rev-vdW-DF2 predicts that the reaction Ru(acac)3* → Ru(acac)2* + acac* on Ru(0001) precovered with 0.6 acac per nm² (1.59 nm² cell, acac: acetylacetonate) (remark: this method missed its lab check on clean surfaces' barriers; the barrier may be too high, as the path starts above the reactants' lowest state; DFT didn't follow the whole path; the clean surface's value is doubtful) has an energy of the transition state less that on the clean surface, both relative to the gas of 0.84 eV.

RPBE//rev-vdW-DF2 predicts that the reaction H2* + F* → HF* + H* on Mo(110) precovered with 7.1 F per nm² (1.12 nm² cell) (remark: the layer rearranges into a higher form than its reference, and a lower one may exist; the clean surface's value is doubtful) has an energy of the transition state less that on the clean surface, both relative to the gas of 0.93 eV.